DFT results

At the TPSSh level, Ga2O3 (Pnma, No. 62) (+2.25% uniaxial strain along [100]) shows a calculated electronic band gap of 2.57 eV. In experiments on unstrained Ga2O3 (C2/m), the band gap is 4.87 eV (single crystal).